Simulation summary

crystal  space group  system  theory  remark  result
SiC  P63mc  Mg on Si's site at the threading edge (a-type) dislocation, 4H polytype, Burgers vector 1/3⟨11-20⟩, line along [0001], glide plane (1-100), lowest core structure found, one defect per 10.1 Å of line  HSE06 on r2SCAN geometries  not checked against measurements  ε(-1/-2) − E_VBM in the bulk 1.13 eV
gallium(III) nitride (GaN)  No. 186  substitutional H on the N site at a pure-edge threading dislocation (b = a), Burgers vector 1/3⟨11-20⟩, line along [0001], glide plane (1-100), core structure: 8 ring, one defect per 10.4 Å of line  DFT-r2SCAN  not checked against measurements  charge transition level ε(+2/+1) at the dislocation core, relative to the bulk VBM 0.76 eV; charge transition level ε(+1/0) at the dislocation core, relative to the bulk VBM 0.93 eV; charge transition level ε(0/-1) at the dislocation core, relative to the bulk VBM 1.85 eV; ε(+2/0) − E_VBM in the bulk 1.68 eV
indium(III) phosphide (InP)  No. 216  substitutional Ni on the In site at the In core of a Lomer dislocation, Burgers vector 1/2⟨110⟩, line along ⟨110⟩, glide plane (001), core structure: 5/7 ring, one defect per 16.7 Å of line  HSE06 on r2SCAN geometries  not checked against measurements; includes the potential of a charged line, which depends on the cell; the crystal between the cell's cores is strongly sheared  charge transition level ε(+1/0) at the dislocation core, relative to the bulk VBM 0.78 eV
gallium antimonide (GaSb)  No. 216  zinc on the gallium sublattice at the Ga-core 30° Shockley partial dislocation, Burgers vector 1/6⟨112⟩, line along ⟨110⟩, glide plane (111), core structure: glide set, with its core atoms paired along the line, one defect per 17.3 Å of line  HSE06 on r2SCAN geometries  not checked against measurements; includes the potential of a charged line, which depends on the cell; an electronic state is unsure  charge transition level ε(+1/-1) at the dislocation core, relative to the bulk VBM 0.31 eV
BAs  F-43m  Au on B's site at the As core of the 30° Shockley partial, Burgers vector 1/6⟨112⟩, line along ⟨110⟩, glide plane (111), core structure: glide set, with its core atoms paired along the line, one defect per 13.5 Å of line  DFT-r2SCAN  not checked against measurements  charge transition level ε(0/-2) at the dislocation core, relative to the bulk VBM 0.67 eV; ε(+1/0) − E_VBM in the bulk 0.11 eV; ε(0/-1) − E_VBM in the bulk 0.53 eV; ε(-1/-2) − E_VBM in the bulk 1.12 eV
gallium(III) arsenide (GaAs)  No. 216  O substituting for As at an undissociated screw dislocation, Burgers vector 1/2⟨110⟩, line along ⟨110⟩, core structure: glide set, reconstructed with a double period, one defect per 16.0 Å of line  DFT-r2SCAN  not checked against measurements  charge transition level ε(+1/-1) at the dislocation core, relative to the bulk VBM 0.25 eV; ε(+1/-1) − E_VBM in the bulk 0.72 eV
Si  Fd-3m  Mo on Si's site at the perfect 60° dislocation, Burgers vector 1/2⟨110⟩, line along ⟨110⟩, glide plane (111), core structure: glide set, with a 5/7 ring and its core atoms paired along the line, one defect per 15.4 Å of line  DFT-r2SCAN  not checked against measurements  charge transition level ε(+1/0) at the dislocation core, relative to the bulk VBM 0.30 eV